Task: estimate the SevenNet-l3i5 (machine-learned potential) result for ScBiIn2O6 (P-6m2, no. 187).
Answer: enthalpy of formation -1.9 eV per atom

Task: estimate the SevenNet-l3i5 (machine-learned potential) result for Ba5Pt2Sn (I4/mcm).
Answer: enthalpy of formation -0.8 eV per atom

Task: estimate the PBEsol result for Ga6AsP5 (C222, no. 21).
Answer: enthalpy of formation -0.4 eV per atom

Task: estimate the SevenNet-l3i5+D3(BJ) (machine-learned potential) result for Sr3Bi2O4Te2 (R-3m, no. 166).
Answer: enthalpy of formation -1.7 eV per atom

Q: What does revTPSS give for ZnAl2SnO6 (R3, no. 146) (R3 order with 77% unlike pairs) (remark: doubtful: it includes the strain energy of another functional's geometry)?
A: The enthalpy of formation is -2.3 eV per atom.

Task: estimate the HSE06 result for YBi (Pm-3m, no. 221) (remark: doubtful: it includes the strain energy of another functional's geometry).
Answer: enthalpy of formation -0.8 eV per atom
When YBi (NaCl type, Fm-3m) is measured, the formation enthalpy is -44 kcal/mol, or -0.954 eV/atom.

Q: What does HSE06 give for Sc2TaFe2 (Cmmm, no. 65)?
A: The enthalpy of formation is 0.2 eV per atom.

Task: estimate the rVV10 result for Sr3Sb2O4Te2 (R-3m, no. 166).
Answer: enthalpy of formation -1.7 eV per atom

Task: estimate the PBEsol result for Hf6Ga2Ge (P4/mmm, no. 123).
Answer: enthalpy of formation 0.1 eV per atom

Q: What does LDA give for chalcopyrite BeCN2?
A: The enthalpy of formation is -0.8 eV per atom.

Q: What does LDA give for V4S2Te3Se3 (Pm, no. 6) (remark: doubtful: it includes the strain energy of another functional's geometry)?
A: The enthalpy of formation is -0.6 eV per atom.

Task: estimate the HSE06 result for Sr2Ca2AsBiO (I4mm).
Answer: enthalpy of formation -1.8 eV per atom

Q: What does WC give for Nb2PtAl3 (R-3m) (remark: doubtful: it includes the strain energy of another functional's geometry)?
A: The enthalpy of formation is -0.6 eV per atom.

Task: estimate the MS-PBEl result for Zr2Pd2Sn (P4/mbm, no. 127) (remark: doubtful: it includes the strain energy of another functional's geometry).
Answer: enthalpy of formation -0.8 eV per atom

Q: What does PBEsol give for CaAuZn (Pnma)?
A: The enthalpy of formation is -0.6 eV per atom.

Q: What does PBEsol give for CrSn3 (I4/mmm, no. 139)?
A: The enthalpy of formation is 0.3 eV per atom.

Q: What does r2SCAN+D3(BJ) give for AgInP2SeS5 (P1, no. 1)?
A: The enthalpy of formation is -0.5 eV per atom.

Task: estimate the PBEsol result for Ag2InBr5 (Cmcm).
Answer: enthalpy of formation -0.6 eV per atom

Q: What does LDA give for FeC4N6 (P42/mnm, no. 136) (remark: doubtful: it includes the strain energy of another functional's geometry)?
A: The enthalpy of formation is 0.1 eV per atom.

Task: estimate the r²SCAN result for Lu3O (R-3c).
Answer: enthalpy of formation -1.5 eV per atom

Q: What does LDA give for TiSiC2 (R3m, no. 160) (remark: doubtful: it includes the strain energy of another functional's geometry)?
A: The enthalpy of formation is -0.1 eV per atom.

Task: estimate the HSE06 result for Sr2Zn3Cd5 (P-4m2, no. 115) (remark: doubtful: it includes the strain energy of another functional's geometry).
Answer: enthalpy of formation -0.2 eV per atom

Q: What does HSE06 give for LiRa2ReO6 (Fm-3m, no. 225)?
A: The enthalpy of formation is -2.3 eV per atom.

Q: What does MACE-MPA-0 (machine-learned potential) give for CoNi5Cu10 (Cmmm, no. 65)?
A: The enthalpy of formation is 0.1 eV per atom.

Q: What does PET-OMat-S+D3(BJ) (machine-learned potential) give for ZrTeBrI (R3m)?
A: The enthalpy of formation is -0.7 eV per atom.

Q: What does PBEsol give for Pd10AlGaAs2 (I4/mmm, no. 139)?
A: The enthalpy of formation is -0.6 eV per atom.

Task: estimate the r²SCAN result for PbLaFeSnO6 (Pc, no. 7) (remark: not the ground state).
Answer: enthalpy of formation -2.2 eV per atom

Task: estimate the r2SCAN+D4 result for C11H17NS3 (P1, no. 1).
Answer: enthalpy of formation -0.1 eV per atom

Q: What does HSE06 give for LaCoSb (I41md, no. 109) (remark: doubtful: it relaxed to a cell whose proportions differ from the given one's by over 8%)?
A: The enthalpy of formation is -0.5 eV per atom.

Task: estimate the LDA result for C2H9N4O4Sb (Cc) (remark: doubtful: it includes the strain energy of another functional's geometry).
Answer: enthalpy of formation -0.9 eV per atom

Q: What does SevenNet-0 (machine-learned potential) give for GeHf6C6Sn (R3m)?
A: The enthalpy of formation is -0.1 eV per atom.

Task: estimate the SevenNet-l3i5 (machine-learned potential) result for PtPd3Ge4 (Pm).
Answer: enthalpy of formation -0.5 eV per atom